Relaxed structures from a DFT study of Si on C's site next to vanadium (V, which isn't a vacancy) on Si's site in SiC (P63mc)

They can include metastable forms and reference structures, such as a clean host or a free molecule. Learned potentials proposed many of the starting structures, and made any amorphous part.

A periodic cell (C199Si200V, charge +1), relaxed in r2SCAN:
400
Lattice="15.3893 0 0 -7.6947 13.3275 0 0 0 20.1545" pbc="T T T"
Si -0.001 0 -0.001
Si 6.155 0.001 -0.002
Si 9.233 0.001 -0.002
Si -1.539 2.666 -0.001
Si 1.538 2.666 -0.001
Si 4.617 2.666 -0.002
Si 10.772 2.666 -0.002
Si -3.077 5.332 0
Si -0.001 5.332 0
Si 3.076 5.332 0
Si 6.156 5.331 -0.002
Si 9.233 5.331 -0.002
Si -4.617 7.997 -0.001
Si -1.539 7.997 0
Si 1.538 7.997 0
Si 4.616 7.997 -0.001
Si -6.156 10.663 -0.001
Si -3.079 10.662 -0.001
Si -0.001 10.661 0
Si 3.078 10.662 -0.001
Si 6.155 10.663 -0.001
C -0.001 0 1.888
C 3.076 0 1.887
C 6.155 0.001 1.891
C 9.233 0.001 1.891
C 12.312 0 1.887
C -1.539 2.666 1.888
C 1.538 2.666 1.888
C 4.617 2.665 1.891
C 7.694 2.666 1.89
C 10.771 2.665 1.891
C -3.078 5.332 1.889
C -0.001 5.332 1.889
C 3.077 5.332 1.889
C 6.156 5.331 1.891
C 9.232 5.331 1.891
C -4.617 7.997 1.888
C -1.539 7.997 1.889
C 1.538 7.997 1.889
C 4.616 7.997 1.888
C 7.694 7.998 1.887
C -6.157 10.663 1.888
C -3.079 10.662 1.888
C -0.001 10.661 1.889
C 3.077 10.662 1.888
C 6.155 10.663 1.888
Si -0.001 1.776 2.516
Si 3.075 1.776 2.513
Si 6.156 1.778 2.516
Si 9.232 1.778 2.516
Si 12.313 1.776 2.513
Si -1.539 4.443 2.517
Si 1.538 4.443 2.517
Si 4.614 4.444 2.514
Si 7.694 4.442 2.516
Si 10.774 4.444 2.514
Si -3.078 7.109 2.517
Si -0.001 7.108 2.518
Si 3.077 7.109 2.517
Si 6.155 7.111 2.513
Si 9.233 7.111 2.513
Si -4.618 9.774 2.516
Si -1.54 9.773 2.517
Si 1.539 9.773 2.517
Si 4.617 9.774 2.516
Si 7.694 9.775 2.516
Si -6.157 12.439 2.516
Si -3.081 12.438 2.513
Si -0.001 12.437 2.514
Si 3.08 12.438 2.513
Si 6.156 12.439 2.516
C -0.001 1.776 4.412
C 3.073 1.775 4.409
C 6.156 1.778 4.424
C 9.232 1.778 4.424
C 12.315 1.775 4.409
C -1.539 4.442 4.414
C 1.538 4.442 4.414
C 4.615 4.444 4.412
C 7.694 4.442 4.424
C 10.773 4.444 4.412
C -3.079 7.109 4.414
C -0.001 7.108 4.414
C 3.077 7.109 4.414
C 6.156 7.113 4.409
C 9.233 7.113 4.409
C -4.619 9.775 4.412
C -1.54 9.774 4.414
C 1.539 9.774 4.414
C 4.618 9.775 4.412
C 7.694 9.775 4.413
C -6.157 12.439 4.413
C -3.083 12.437 4.409
C -0.001 12.438 4.412
C 3.082 12.437 4.409
C 6.156 12.439 4.413
Si -0.001 0 5.035
Si -1.536 2.665 5.033
Si 1.535 2.665 5.033
Si 4.605 2.665 5.021
Si 7.694 2.666 5.036
Si 10.783 2.665 5.021
Si -3.075 5.333 5.034
Si -0.001 5.332 5.035
Si 3.074 5.333 5.034
Si 6.151 5.342 5.021
Si 9.237 5.342 5.021
Si -4.616 8 5.033
Si -1.539 7.997 5.035
Si 1.538 7.997 5.035
Si 4.615 8 5.033
Si 7.694 8.001 5.033
Si -6.157 10.663 5.035
Si -3.081 10.66 5.033
Si -0.001 10.659 5.034
Si 3.079 10.66 5.033
Si 6.156 10.663 5.035
Si -4.621 13.326 5.033
Si -1.546 13.319 5.021
Si 1.545 13.319 5.021
Si 4.62 13.326 5.033
C -0.001 -0.001 6.925
C -1.534 2.663 6.922
C 1.533 2.663 6.922
C 4.594 2.659 6.911
C 10.795 2.659 6.911
C -3.076 5.333 6.926
C -0.001 5.331 6.925
C 3.075 5.333 6.926
C 6.15 5.355 6.911
C 9.238 5.355 6.911
C -4.617 8.003 6.922
C -1.539 7.997 6.925
C 1.538 7.997 6.925
C 4.616 8.003 6.922
C 7.694 8 6.925
C -6.157 10.663 6.925
C -3.083 10.659 6.922
C -0.001 10.66 6.926
C 3.082 10.659 6.922
C 6.156 10.663 6.925
C -4.62 13.326 6.925
C -1.557 13.312 6.911
C 1.556 13.312 6.911
C 4.619 13.326 6.925
C 7.694 2.666 6.997
Si 7.694 0.798 7.507
Si 6.077 3.6 7.507
Si 9.311 3.6 7.507
Si 1.535 0.888 7.557
Si 4.606 0.883 7.555
Si 10.782 0.883 7.555
Si 13.854 0.888 7.557
Si -0.001 3.555 7.554
Si 3.057 3.557 7.556
Si 12.331 3.558 7.556
Si -1.536 6.222 7.557
Si 1.535 6.222 7.557
Si 4.603 6.236 7.556
Si 7.694 6.232 7.555
Si 10.785 6.236 7.556
Si -3.078 8.885 7.554
Si -0.001 8.882 7.557
Si 3.077 8.885 7.554
Si 6.154 8.889 7.557
Si 9.234 8.889 7.557
Si -4.62 11.548 7.557
Si -1.547 11.532 7.556
Si 1.546 11.532 7.556
Si 4.619 11.548 7.557
Si 7.694 11.551 7.558
C 7.694 0.748 9.416
V 7.694 2.666 9.371
C -0.001 3.557 9.449
C 3.052 3.556 9.449
C 6.033 3.625 9.416
C 9.355 3.625 9.416
C 12.337 3.556 9.449
C 4.602 6.241 9.449
C 10.786 6.242 9.45
C -3.076 8.884 9.449
C 3.075 8.884 9.449
C -1.551 11.528 9.449
C 1.55 11.528 9.449
C 1.535 0.888 9.453
C 4.611 0.886 9.453
C 10.777 0.886 9.453
C 13.853 0.888 9.453
C -1.537 6.222 9.452
C 1.536 6.222 9.452
C 7.694 6.225 9.453
C -0.001 8.882 9.452
C 6.154 8.889 9.453
C 9.234 8.889 9.453
C -4.62 11.548 9.453
C 4.618 11.548 9.453
C 7.694 11.551 9.454
Si -1.524 2.664 10.079
Si 1.523 2.664 10.079
Si 4.568 2.657 10.087
Si 10.82 2.657 10.087
Si -3.071 5.336 10.078
Si -0.001 5.333 10.077
Si 3.07 5.336 10.078
Si 6.139 5.378 10.087
Si 9.25 5.378 10.087
Si -4.611 8.011 10.079
Si -1.538 7.996 10.077
Si 1.537 7.996 10.077
Si 4.61 8.011 10.079
Si 7.694 8.01 10.08
Si -3.088 10.65 10.079
Si -0.001 10.654 10.078
Si 3.086 10.65 10.079
Si 6.157 10.664 10.079
Si 9.231 10.664 10.079
Si -4.629 13.321 10.08
Si -1.571 13.29 10.087
Si 1.57 13.29 10.087
Si 4.628 13.321 10.08
Si 7.694 13.325 10.079
Si 7.694 2.666 11.657
C -0.001 -0.001 11.968
C -1.518 2.667 11.966
C 1.517 2.667 11.966
C 4.541 2.669 11.969
C 10.848 2.669 11.969
C -3.072 5.335 11.966
C -0.001 5.334 11.965
C 3.071 5.335 11.966
C 6.115 5.395 11.969
C 9.274 5.395 11.969
C -4.606 8.015 11.966
C -1.538 7.996 11.965
C 1.536 7.996 11.965
C 4.605 8.015 11.966
C 7.694 8.007 11.969
C -3.089 10.643 11.966
C 3.087 10.643 11.966
C -6.157 10.663 11.968
C -0.001 10.655 11.966
C 6.156 10.663 11.968
C -4.626 13.323 11.969
C -1.575 13.261 11.969
C 1.573 13.261 11.969
C 4.625 13.323 11.969
Si 5.985 1.679 12.635
Si 9.404 1.679 12.635
Si -0.001 1.775 12.603
Si 3.031 1.775 12.603
Si 12.357 1.775 12.603
Si -1.534 4.444 12.599
Si 1.532 4.444 12.599
Si 4.603 4.451 12.606
Si 10.786 4.451 12.606
Si 7.694 4.64 12.635
Si -3.075 7.113 12.599
Si -0.001 7.108 12.598
Si 3.073 7.113 12.599
Si 6.134 7.15 12.603
Si 9.254 7.15 12.603
Si -4.619 9.775 12.603
Si -1.542 9.768 12.599
Si 1.54 9.768 12.599
Si 4.618 9.775 12.603
Si 7.694 9.781 12.601
Si -6.163 12.436 12.601
Si -3.104 12.401 12.603
Si -0.001 12.424 12.606
Si 3.103 12.401 12.603
Si 6.161 12.436 12.601
C -0.001 1.776 14.497
C 3.068 1.776 14.496
C 6.132 1.764 14.511
C 9.256 1.764 14.511
C 12.32 1.776 14.496
C -1.539 4.443 14.494
C 1.538 4.443 14.494
C 4.616 4.443 14.498
C 10.772 4.443 14.498
C 7.694 4.469 14.511
C -3.078 7.109 14.494
C -0.001 7.108 14.493
C 3.077 7.109 14.494
C 6.152 7.117 14.496
C 9.236 7.117 14.496
C -4.618 9.774 14.497
C -1.54 9.773 14.494
C 1.539 9.773 14.494
C 4.617 9.774 14.497
C 7.694 9.776 14.495
C -6.158 12.438 14.495
C -3.084 12.432 14.496
C -0.001 12.439 14.498
C 3.083 12.432 14.496
C 6.157 12.438 14.495
Si -0.001 0 15.12
Si -1.535 2.667 15.122
Si 1.534 2.667 15.122
Si 4.603 2.667 15.129
Si 7.694 2.666 15.087
Si 10.786 2.667 15.129
Si -3.076 5.333 15.119
Si -0.001 5.332 15.118
Si 3.075 5.333 15.119
Si 6.148 5.343 15.129
Si 9.241 5.343 15.129
Si -4.614 8 15.122
Si -1.539 7.996 15.118
Si 1.538 7.996 15.118
Si 4.613 8 15.122
Si 7.694 8.002 15.12
Si -6.157 10.663 15.12
Si -3.08 10.658 15.122
Si -0.001 10.659 15.119
Si 3.079 10.658 15.122
Si 6.156 10.663 15.12
Si -4.622 13.325 15.12
Si -1.546 13.316 15.129
Si 1.544 13.316 15.129
Si 4.621 13.325 15.12
C -0.001 0 17.008
C 3.077 0 17.008
C 12.312 0 17.008
C -1.538 2.667 17.009
C 1.537 2.667 17.009
C 4.612 2.667 17.012
C 7.694 2.666 16.988
C 10.776 2.667 17.012
C -3.077 5.332 17.008
C -0.001 5.332 17.006
C 3.076 5.332 17.008
C 6.152 5.334 17.012
C 9.236 5.334 17.012
C -4.616 7.997 17.009
C -1.539 7.997 17.006
C 1.538 7.997 17.006
C 4.615 7.997 17.009
C 7.694 7.998 17.008
C -6.156 10.662 17.008
C -3.078 10.661 17.009
C -0.001 10.661 17.008
C 3.077 10.661 17.009
C 6.155 10.662 17.008
C -1.541 13.324 17.012
C 1.54 13.324 17.012
Si 1.538 0.889 17.638
Si 4.615 0.888 17.639
Si 7.694 0.89 17.632
Si 10.774 0.888 17.639
Si 13.851 0.889 17.638
Si -0.001 3.556 17.639
Si 3.075 3.556 17.641
Si 6.156 3.554 17.632
Si 9.232 3.554 17.632
Si 12.313 3.556 17.641
Si -1.538 6.22 17.637
Si 1.537 6.22 17.637
Si 4.614 6.221 17.641
Si 7.694 6.222 17.639
Si 10.775 6.221 17.641
Si -3.077 8.885 17.639
Si -0.001 8.884 17.637
Si 3.076 8.885 17.639
Si 6.155 8.886 17.638
Si 9.234 8.886 17.638
Si -1.539 11.548 17.641
Si 1.538 11.548 17.641
Si -4.618 11.55 17.638
Si 4.616 11.55 17.638
Si 7.694 11.551 17.638
C 1.538 0.889 19.532
C 4.616 0.889 19.533
C 7.694 0.89 19.53
C 10.772 0.889 19.533
C 13.85 0.889 19.532
C -0.001 3.555 19.533
C 3.077 3.555 19.535
C 6.156 3.554 19.53
C 9.232 3.554 19.53
C 12.311 3.555 19.535
C -1.539 6.22 19.532
C 1.538 6.22 19.532
C 4.616 6.22 19.535
C 7.694 6.22 19.533
C 10.773 6.22 19.535
C -3.078 8.885 19.533
C -0.001 8.885 19.532
C 3.077 8.885 19.533
C 6.155 8.886 19.532
C 9.233 8.886 19.532
C -4.617 11.551 19.532
C -1.539 11.55 19.535
C 1.538 11.55 19.535
C 4.616 11.551 19.532
C 7.694 11.551 19.532
Si 3.076 0 20.152
Si 12.312 0 20.152
Si 7.694 2.666 20.152
Si 7.694 7.998 20.152

A periodic cell (C199Si200V, net moment 1 μB), relaxed in r2SCAN:
400
Lattice="15.3893 0 0 -7.6947 13.3275 0 0 0 20.1545" pbc="T T T"
Si 0 0 -0.001
Si 3.077 0 -0.002
Si 6.156 0.001 -0.001
Si 9.233 0.001 -0.001
Si -1.538 2.666 -0.001
Si 1.538 2.666 0
Si 4.617 2.666 -0.001
Si 7.694 2.666 -0.002
Si 10.772 2.666 -0.001
Si -3.077 5.332 0.001
Si 0 5.332 0
Si 3.076 5.332 0.001
Si 6.156 5.331 -0.001
Si 9.233 5.331 -0.001
Si -4.616 7.997 0
Si -1.539 7.996 0
Si 1.538 7.997 0
Si 4.616 7.997 0
Si 7.694 7.998 -0.002
Si -6.156 10.662 -0.001
Si -3.078 10.661 0
Si 0 10.661 0.001
Si 3.077 10.661 -0.001
Si 6.155 10.662 -0.001
C 0 0 1.887
C 3.076 -0.001 1.886
C 6.156 0.001 1.89
C 9.234 0.001 1.889
C 12.313 -0.001 1.884
C -1.538 2.666 1.887
C 1.538 2.666 1.888
C 4.618 2.665 1.89
C 7.695 2.665 1.889
C 10.772 2.665 1.889
C -3.077 5.332 1.889
C 0 5.331 1.889
C 3.077 5.332 1.889
C 6.156 5.331 1.89
C 9.233 5.331 1.89
C -4.616 7.997 1.887
C -1.539 7.996 1.889
C 1.539 7.996 1.889
C 4.616 7.997 1.888
C 7.694 7.998 1.886
C -6.156 10.662 1.887
C -3.078 10.661 1.887
C 0 10.661 1.889
C 3.078 10.661 1.887
C 6.156 10.662 1.887
Si 0 1.776 2.517
Si 3.076 1.775 2.514
Si 6.158 1.778 2.52
Si 9.232 1.778 2.519
Si 12.314 1.775 2.513
Si -1.539 4.442 2.518
Si 1.538 4.443 2.519
Si 4.615 4.444 2.516
Si 7.695 4.44 2.52
Si 10.774 4.443 2.516
Si -3.078 7.109 2.518
Si 0 7.108 2.519
Si 3.077 7.109 2.519
Si 6.156 7.111 2.514
Si 9.233 7.111 2.514
Si -4.617 9.774 2.517
Si -1.539 9.773 2.518
Si 1.539 9.773 2.518
Si 4.618 9.774 2.517
Si 7.695 9.774 2.517
Si -6.156 12.439 2.517
Si -3.08 12.438 2.514
Si 0 12.437 2.516
Si 3.081 12.438 2.513
Si 6.157 12.439 2.517
C 0.001 1.775 4.411
C 3.074 1.774 4.407
C 6.159 1.779 4.423
C 9.234 1.777 4.421
C 12.318 1.773 4.404
C -1.538 4.442 4.413
C 1.539 4.442 4.414
C 4.615 4.443 4.411
C 7.695 4.439 4.423
C 10.774 4.443 4.41
C -3.078 7.109 4.414
C 0 7.108 4.414
C 3.078 7.109 4.414
C 6.156 7.113 4.407
C 9.233 7.114 4.406
C -4.618 9.774 4.411
C -1.539 9.773 4.414
C 1.54 9.773 4.413
C 4.619 9.774 4.411
C 7.695 9.775 4.413
C -6.157 12.438 4.413
C -3.083 12.436 4.406
C 0 12.437 4.41
C 3.085 12.436 4.404
C 6.158 12.438 4.412
Si 0 -0.001 5.036
Si -1.536 2.664 5.034
Si 1.537 2.664 5.034
Si 4.608 2.663 5.023
Si 10.785 2.662 5.022
Si -3.077 5.332 5.036
Si 0 5.331 5.037
Si 3.076 5.332 5.037
Si 6.153 5.34 5.023
Si 9.237 5.341 5.024
Si -4.617 7.999 5.034
Si -1.539 7.997 5.037
Si 1.539 7.997 5.037
Si 4.617 7.999 5.034
Si 7.695 8 5.034
Si -6.156 10.662 5.036
Si -3.08 10.661 5.034
Si 0 10.661 5.036
Si 3.081 10.661 5.034
Si 6.157 10.662 5.036
Si -4.619 13.326 5.034
Si -1.546 13.32 5.024
Si 1.548 13.319 5.022
Si 4.62 13.326 5.033
Si 7.698 2.663 5.055
C 3.075 -0.001 6.925
C -1.533 2.663 6.921
C 1.534 2.663 6.922
C 4.594 2.659 6.907
C 10.799 2.657 6.899
C -3.076 5.332 6.926
C 0 5.331 6.925
C 3.076 5.332 6.927
C 6.15 5.354 6.907
C 9.239 5.356 6.903
C -4.616 8.002 6.922
C -1.539 7.997 6.925
C 1.539 7.997 6.925
C 4.617 8.002 6.922
C 7.694 7.999 6.925
C -6.157 10.663 6.925
C -3.082 10.659 6.922
C 0 10.661 6.926
C 3.083 10.658 6.921
C 6.157 10.662 6.925
C -7.694 13.326 6.925
C -1.558 13.311 6.903
C 1.56 13.309 6.899
C 4.62 13.325 6.923
C 7.704 2.66 6.994
Si 7.697 0.794 7.525
Si 6.086 3.594 7.509
Si 9.316 3.599 7.525
Si 1.537 0.888 7.557
Si 4.613 0.884 7.554
Si 10.778 0.886 7.552
Si 13.853 0.888 7.557
Si 0 3.554 7.555
Si 3.061 3.555 7.558
Si 12.326 3.553 7.556
Si -1.538 6.221 7.558
Si 1.536 6.221 7.558
Si 4.608 6.234 7.558
Si 7.697 6.225 7.554
Si 10.78 6.232 7.558
Si -3.078 8.885 7.555
Si 0 8.884 7.558
Si 3.078 8.886 7.555
Si 6.156 8.888 7.557
Si 9.234 8.887 7.557
Si -4.618 11.549 7.557
Si -1.546 11.538 7.558
Si 1.547 11.538 7.556
Si 4.619 11.549 7.557
Si 7.695 11.551 7.558
C 7.699 0.712 9.378
V 7.647 2.694 9.403
C -0.001 3.557 9.449
C 5.992 3.649 9.404
C 9.388 3.639 9.379
C -3.076 8.884 9.449
C 3.075 8.885 9.449
C 1.536 0.887 9.453
C 4.616 0.887 9.452
C 10.774 0.888 9.451
C 13.853 0.887 9.453
C 3.044 3.554 9.451
C 12.341 3.554 9.45
C -1.536 6.222 9.452
C 1.535 6.222 9.452
C 4.6 6.249 9.451
C 7.696 6.222 9.452
C 10.787 6.246 9.451
C 0 8.882 9.452
C 6.155 8.888 9.453
C 9.234 8.888 9.453
C -4.619 11.548 9.453
C -1.554 11.525 9.451
C 1.554 11.525 9.45
C 4.619 11.549 9.453
C 7.695 11.551 9.454
Si -1.527 2.665 10.078
Si 1.521 2.665 10.078
Si 4.568 2.66 10.087
Si 10.804 2.668 10.08
Si -3.074 5.333 10.075
Si -0.001 5.332 10.076
Si 3.071 5.335 10.077
Si 6.136 5.376 10.087
Si 9.254 5.353 10.08
Si -4.61 8.008 10.078
Si -1.539 7.996 10.075
Si 1.537 7.997 10.076
Si 4.609 8.012 10.078
Si 7.695 8.003 10.079
Si -6.158 10.663 10.078
Si -3.085 10.651 10.078
Si 0 10.657 10.075
Si 3.084 10.652 10.078
Si 6.157 10.664 10.078
Si -4.622 13.324 10.079
Si -1.548 13.298 10.08
Si 1.552 13.299 10.08
Si 4.62 13.326 10.077
Si 7.694 13.326 10.078
Si 7.684 2.672 11.682
C -0.001 -0.001 11.968
C -1.518 2.666 11.967
C 1.515 2.666 11.967
C 4.537 2.668 11.972
C 10.849 2.668 11.97
C -3.072 5.335 11.966
C -0.001 5.333 11.965
C 3.071 5.335 11.967
C 6.114 5.399 11.972
C 9.275 5.399 11.97
C -4.605 8.017 11.967
C -1.538 7.996 11.965
C 1.537 7.996 11.965
C 4.605 8.017 11.967
C 7.694 8.008 11.969
C -3.09 10.642 11.967
C 3.088 10.644 11.967
C -6.157 10.663 11.968
C 0 10.655 11.966
C 6.156 10.663 11.968
C -4.626 13.322 11.969
C -1.577 13.257 11.97
C 1.575 13.26 11.97
C 4.625 13.323 11.969
Si 5.991 1.679 12.639
Si 9.395 1.684 12.63
Si -0.002 1.776 12.601
Si 3.033 1.776 12.602
Si 12.353 1.777 12.6
Si -1.535 4.443 12.596
Si 1.533 4.443 12.597
Si 4.606 4.449 12.604
Si 10.781 4.448 12.602
Si 7.697 4.635 12.639
Si -3.076 7.112 12.596
Si -0.001 7.108 12.595
Si 3.074 7.113 12.597
Si 6.134 7.148 12.602
Si 9.255 7.146 12.6
Si -4.618 9.774 12.601
Si -1.541 9.77 12.596
Si 1.54 9.77 12.596
Si 4.617 9.776 12.601
Si 7.694 9.78 12.599
Si -6.162 12.436 12.599
Si -3.1 12.401 12.6
Si -0.001 12.429 12.602
Si 3.099 12.404 12.6
Si 6.159 12.437 12.598
C -0.001 1.776 14.497
C 3.066 1.775 14.498
C 6.126 1.762 14.522
C 9.256 1.764 14.514
C 12.32 1.776 14.497
C -1.539 4.443 14.494
C 1.537 4.443 14.494
C 4.617 4.443 14.5
C 10.771 4.443 14.499
C 7.693 4.476 14.522
C -3.078 7.109 14.493
C -0.001 7.108 14.492
C 3.077 7.109 14.494
C 6.151 7.119 14.498
C 9.236 7.119 14.497
C -4.619 9.775 14.497
C -1.54 9.773 14.493
C 1.539 9.774 14.494
C 4.617 9.775 14.497
C 7.694 9.777 14.495
C -6.159 12.438 14.495
C -3.086 12.431 14.497
C -0.001 12.44 14.499
C 3.083 12.432 14.497
C 6.157 12.438 14.495
Si -0.001 0 15.118
Si -1.536 2.666 15.12
Si 1.534 2.666 15.121
Si 4.602 2.665 15.13
Si 7.692 2.667 15.083
Si 10.783 2.666 15.127
Si -3.078 5.332 15.117
Si -0.001 5.332 15.116
Si 3.076 5.332 15.118
Si 6.149 5.344 15.13
Si 9.239 5.344 15.13
Si -4.615 8 15.121
Si -1.539 7.997 15.116
Si 1.538 7.997 15.116
Si 4.613 8.001 15.121
Si 7.694 8.002 15.119
Si -6.157 10.663 15.118
Si -3.08 10.659 15.12
Si -0.001 10.661 15.117
Si 3.078 10.66 15.12
Si 6.156 10.663 15.118
Si -4.621 13.325 15.119
Si -1.547 13.317 15.13
Si 1.544 13.318 15.127
Si 4.619 13.326 15.118
C -0.001 0 17.007
C 3.076 0 17.008
C 12.312 0 17.008
C -1.539 2.667 17.009
C 1.537 2.667 17.009
C 4.61 2.668 17.015
C 7.694 2.666 16.989
C 10.776 2.667 17.013
C -3.077 5.332 17.007
C -0.001 5.332 17.006
C 3.076 5.332 17.008
C 6.151 5.336 17.015
C 9.237 5.335 17.015
C -4.616 7.997 17.009
C -1.539 7.997 17.006
C 1.538 7.997 17.006
C 4.614 7.998 17.009
C 7.694 7.998 17.008
C -6.156 10.662 17.007
C -3.078 10.661 17.009
C -0.001 10.661 17.007
C 3.077 10.661 17.009
C 6.155 10.663 17.007
C -1.541 13.322 17.015
C 1.539 13.324 17.013
Si 1.538 0.889 17.637
Si 4.615 0.888 17.639
Si 7.694 0.89 17.632
Si 10.773 0.888 17.638
Si 13.85 0.889 17.636
Si -0.001 3.556 17.638
Si 3.074 3.556 17.641
Si 6.156 3.554 17.633
Si 9.232 3.554 17.632
Si 12.313 3.556 17.64
Si -1.539 6.22 17.636
Si 1.537 6.221 17.636
Si 4.613 6.221 17.641
Si 7.694 6.222 17.639
Si 10.775 6.221 17.641
Si -3.077 8.885 17.638
Si -0.001 8.885 17.636
Si 3.076 8.885 17.638
Si 6.155 8.886 17.637
Si 9.234 8.886 17.637
Si -1.539 11.548 17.641
Si 1.538 11.548 17.64
Si -4.617 11.55 17.637
Si 4.616 11.55 17.636
Si 7.694 11.551 17.637
C 1.538 0.889 19.532
C 4.616 0.888 19.533
C 7.694 0.89 19.53
C 10.773 0.888 19.532
C 13.851 0.889 19.531
C 0 3.555 19.532
C 3.077 3.555 19.535
C 6.156 3.554 19.53
C 9.232 3.554 19.53
C 12.312 3.555 19.534
C -1.539 6.22 19.532
C 1.538 6.22 19.532
C 4.615 6.22 19.535
C 7.694 6.221 19.533
C 10.773 6.22 19.535
C -3.077 8.885 19.532
C 0 8.885 19.532
C 3.077 8.885 19.532
C 6.155 8.885 19.532
C 9.234 8.885 19.532
C -1.539 11.55 19.535
C 1.538 11.55 19.534
C -4.617 11.55 19.532
C 4.616 11.55 19.531
C 7.694 11.551 19.531
Si 12.312 0 20.152
